formula; space group; case; functional; remark; result
4H-SiC; P63mc; Si on C's site next to a vacancy of C, in its lowest form at each charge; HSE06; not checked against measurements; "change in charged-state formation energy at E_F = VBM, q = +2, hydrostatic ΔV/V = -1.5% 305 meV; change in charged-state formation energy at E_F = VBM, q = +2, hydrostatic ΔV/V = +1.5% -310 meV; E_form(ε_biax = -2%) − E_form(ε_biax = 0), (001) plane, q = +2, E_F = E_V 696 meV; E_form(ε_biax = +2%) − E_form(ε_biax = 0), (001) plane, q = +2, E_F = E_V -444 meV; formation enthalpy change of the defect in charge state +2 with uniaxial loading along [100] to -1% strain, preferred orientation, Fermi energy at the valence-band edge 168 meV; formation enthalpy change of the defect in charge state +2 with uniaxial loading along [100] to +1% strain, preferred orientation, Fermi energy at the valence-band edge -113 meV"
corundum (aluminum(III) oxide); -; selenium replacing oxygen, lowest-energy configuration for each charge state; HSE06; not checked against measurements; "ΔE^f (q = 0, hydrostatic, ΔV/V_0 = -1.5%) 446 meV; ΔE^f (q = 0, hydrostatic, ΔV/V_0 = +1.5%) -437 meV; E_form(ε_biax = -2%) − E_form(ε_biax = 0), (001) plane, q = 0 946 meV; E_form(ε_biax = +2%) − E_form(ε_biax = 0), (001) plane, q = 0 -916 meV; formation enthalpy change of the defect in charge state 0 with uniaxial loading along [100] to -1% strain, preferred orientation 164 meV; formation enthalpy change of the defect in charge state 0 with uniaxial loading along [100] to +1% strain, preferred orientation -165 meV"
α-quartz silicon(IV) oxide; P3_221, No. 154; defect pair of gallium replacing silicon and the hydrogen interstitial, lowest-energy configuration for each charge state; HSE06; "the pair may not be bound; not checked against measurements"; "change in charged-state formation energy at E_F = VBM, q = -2, hydrostatic ΔV/V = -1.5% 70 meV; change in charged-state formation energy at E_F = VBM, q = -2, hydrostatic ΔV/V = +1.5% -74 meV; E_form(ε_biax = -2%) − E_form(ε_biax = 0), (001) plane, q = -2, E_F = E_V 205 meV; E_form(ε_biax = +2%) − E_form(ε_biax = 0), (001) plane, q = -2, E_F = E_V -250 meV; formation enthalpy change of the defect in charge state -2 with uniaxial loading along [100] to -1% strain, preferred orientation, Fermi energy at the valence-band edge 44 meV; formation enthalpy change of the defect in charge state -2 with uniaxial loading along [100] to +1% strain, preferred orientation, Fermi energy at the valence-band edge -93 meV"
zinc-blende gallium monophosphide; F-43m, No. 216; palladium replacing gallium, lowest-energy configuration for each charge state; HSE06; not checked against measurements; "change in charged-state formation energy at E_F = VBM, q = -2, hydrostatic ΔV/V = -1.5% -4 meV; change in charged-state formation energy at E_F = VBM, q = -2, hydrostatic ΔV/V = +1.5% 1 meV; strain-induced change in formation energy of the defect in charge state -2 with the Fermi level at the valence band maximum, most favourable orientation, (001) biaxial strain of -2% -238 meV; strain-induced change in formation energy of the defect in charge state -2 with the Fermi level at the valence band maximum, most favourable orientation, (001) biaxial strain of +2% -422 meV; formation enthalpy change of the defect in charge state -2 with uniaxial loading along [110] to -1% strain, preferred orientation, Fermi energy at the valence-band edge -165 meV; formation enthalpy change of the defect in charge state -2 with uniaxial loading along [110] to +1% strain, preferred orientation, Fermi energy at the valence-band edge -104 meV"
wurtzite AlN; P63mc; Ca on Al's site next to a vacancy of N, in its lowest form at each charge; HSE06; not checked against measurements; "change in charged-state formation energy at E_F = VBM, q = +2, hydrostatic ΔV/V = -1.5% 256 meV; change in charged-state formation energy at E_F = VBM, q = +2, hydrostatic ΔV/V = +1.5% -262 meV; E_form(ε_biax = -2%) − E_form(ε_biax = 0), (001) plane, q = +2, E_F = E_V 258 meV; E_form(ε_biax = +2%) − E_form(ε_biax = 0), (001) plane, q = +2, E_F = E_V -347 meV; formation enthalpy change of the defect in charge state +2 with uniaxial loading along [100] to -1% strain, preferred orientation, Fermi energy at the valence-band edge 37 meV; formation enthalpy change of the defect in charge state +2 with uniaxial loading along [100] to +1% strain, preferred orientation, Fermi energy at the valence-band edge -59 meV"
wurtzite GaN; P63mc; Ca on Ga's site next to P on N's site, in its lowest form at each charge; HSE06; not checked against measurements; "change in charged-state formation energy at E_F = VBM, q = +1, hydrostatic ΔV/V = -1.5% 450 meV; change in charged-state formation energy at E_F = VBM, q = +1, hydrostatic ΔV/V = +1.5% -449 meV; E_form(ε_biax = -2%) − E_form(ε_biax = 0), (001) plane, q = +1, E_F = E_V 828 meV; E_form(ε_biax = +2%) − E_form(ε_biax = 0), (001) plane, q = +1, E_F = E_V -791 meV; formation enthalpy change of the defect in charge state +1 with uniaxial loading along [100] to -1% strain, preferred orientation, Fermi energy at the valence-band edge 62 meV; formation enthalpy change of the defect in charge state +1 with uniaxial loading along [100] to +1% strain, preferred orientation, Fermi energy at the valence-band edge -214 meV"
c-elemental silicon; -; defect pair of a substitutional indium impurity and the nickel interstitial, lowest-energy configuration for each charge state; HSE06; -; "ΔE^f (q = 0, hydrostatic, ΔV/V_0 = -1.5%) 165 meV; ΔE^f (q = 0, hydrostatic, ΔV/V_0 = +1.5%) -161 meV; ΔE_f at -2% biaxial strain in the (001) plane, lowest-energy defect orientation, q = 0 180 meV; ΔE_f at +2% biaxial strain in the (001) plane, lowest-energy defect orientation, q = 0 -316 meV; formation enthalpy change of the defect in charge state 0 with uniaxial loading along [110] to -1% strain, preferred orientation 4 meV; formation enthalpy change of the defect in charge state 0 with uniaxial loading along [110] to +1% strain, preferred orientation -83 meV"
β-trisilicon tetranitride; -; defect pair of hafnium replacing silicon and the oxygen interstitial, lowest-energy configuration for each charge state; HSE06; not checked against measurements; "change in charged-state formation energy at E_F = VBM, q = -2, hydrostatic ΔV/V = -1.5% 349 meV; change in charged-state formation energy at E_F = VBM, q = -2, hydrostatic ΔV/V = +1.5% -360 meV; E_form(ε_biax = +2%) − E_form(ε_biax = 0), (001) plane, q = -2, E_F = E_V -782 meV; formation enthalpy change of the defect in charge state -2 with uniaxial loading along [100] to -1% strain, preferred orientation, Fermi energy at the valence-band edge -27 meV; formation enthalpy change of the defect in charge state -2 with uniaxial loading along [100] to +1% strain, preferred orientation, Fermi energy at the valence-band edge -224 meV"